With r²SCAN, we obtain for near-interfacial V_O defect containing 2 added H atoms, a-HfO₂ on a-InGa₃Zn₂O₈ (z = 1.4 Å into amorphous InGa₃Zn₂O₈, with z = 0 at interface 1) (remark: one site in one model; includes a wider rearrangement of the stack; a lower structure may be missing; the passivant doesn't stay bonded at the defect; binding against interstitial H probably comes from the glass's unlike sites, not an attraction; not checked against measurements) a binding energy (positive if bound) relative to 2 separate atoms of interstitial H 4.9 Å into the amorphous InGa3Zn2O8 (Fermi level at mid-gap of amorphous InGa3Zn2O8) of 0.73 eV.